Calculated properties

| Formula | Space group | Case | Functional | Remark | Calculated energy gap [eV] | measured |
|---|---|---|---|---|---|---|
| GaBP$_{2}$ | P3m1 | (0001) biaxial strain, ε = +0.5% | GW (G₀W₀@PBEsol) | - | 1.0 | - |
| BiSb3Se6 | R3m | -4.5% biaxial strain in the (0001) plane, other dimensions held | PBE+D3(BJ) | - | 0.0 | - |
| D024 HfPt$_{3}$ | P6$_{3}$/mmc | - | vdW-DF-cx | - | 0.0 | - |
| Bi2Sb2SeTe5 | Cm | - | revPBE+D3 | doubtful: the gap is so narrow that the bands may be crossed or inverted | 0.1 | - |
| LuInN$_{2}$ | P4/mmm | - | vdW-DF-cx | - | 0.0 | - |
| zinc-blende GaN | - | - | PBE0@PBE | - | 3.7 | band gap = 3.3 eV (zincblende, 0 K) |
| Mn2P2O7 | C2/m | started as C2/m | PBE0 | - | 5.3 | - |
| Mg4SeTe3 | P3m1 | -0.75% biaxial strain in the (0001) plane | HSE06@PBE | - | 2.7 | - |
| defect chalcopyrite HgAl$_{2}$Se$_{4}$ | - | (110) biaxial strain, ε = -1.5% | PBEsol | - | 1.4 | - |
| CrB-type ThRh | - | - | r²SCAN | - | 0.0 | band gap = 0 eV (B_f, a metal, no gap) |
| CSi$_{7}$ | I$\bar{4}$2m | - | GFN1-xTB (tight binding) | - | 0.6 | - |
| Ge2Si3 | R3m | +1% biaxial strain in the (0001) plane | LDA | - | 0.4 | - |
| AuCu3-type ScIn$_{3}$ | Pm$\bar{3}$m | uniaxial [111] strain of -3.6%, laterally clamped | PBEsol | - | 0.0 | - |
| BaMg2Bi2 | P-3m1 | - | PBE | - | 0.7 | - |
| Rb$_{2}$Ge$_{2}$Br$_{3}$I$_{3}$ | Cm | - | HSE06@PBE | - | 0.8 | - |
| KTaO3 | Pm-3m | +2% biaxial strain in the (001) plane, other dimensions held | GW (G₀W₀@PBE) | - | 3.0 | unstrained KTaO3 (perovskite, Pm-3m): band gap = 3.5 eV |